DFT results

C13H15N3S (Cc, No. 9) by r2SCAN+rVV10 → electrons per atom (filled shells, C 2p) 2.9, band centre from the valence band top (filled shells, C 2p) -5.31 eV, electrons per atom (filled shells, H 1s) 0.7, band centre from the valence band top (filled shells, H 1s) -6.01 eV, electrons per atom (filled shells, N 2p) 3.0, band centre from the valence band top (filled shells, N 2p) -4.96 eV